hybrid DFT (HSE06) gives sodium antimonite [C2/c, No. 15] (remark: doubtful: it relaxed to a cell whose proportions differ from the given one's by over 8%) an average volume per atom of 16.0 Å³ per atom. DFT-PBEsol predicts that CaRhBr$_6$ [R$\bar{3}$, No. 148] has an average DOS within approximately ±0.2 eV of the Fermi level of 0.725 states/eV per atom. hybrid DFT (HSE06) predicts that Cr$_3$Sn [Pm$\bar{3}$n, No. 223] has an average DOS within approximately ±0.2 eV of the Fermi level of 0.576 states/eV per atom. hybrid DFT (HSE06) gives Pb$_2$NbO$_4$ [I4/mmm, No. 139] a calculated electronic band gap of 0.00 eV. DFT (LDA) predicts that orthorhombic molybdenum monoboride has an average DOS within approximately ±0.2 eV of the Fermi level of 0.462 states/eV per atom and a Fermi velocity averaged over the Fermi surface of 5.647 10⁵ m/s. PET-OMat-S (machine-learned potential) gives ScAgV2O7 [C2] an average volume per atom of 14.3 Å³ per atom. MVS gives C4H8CuN2O4 [P21/c] (at 4 GPa) a net magnetization of 0.05 μB per atom. DFT-PBEsol gives Hf$_4$C$_3$O [R$\bar{3}$m, No. 166] an average volume per atom of 12.2 Å³ per atom.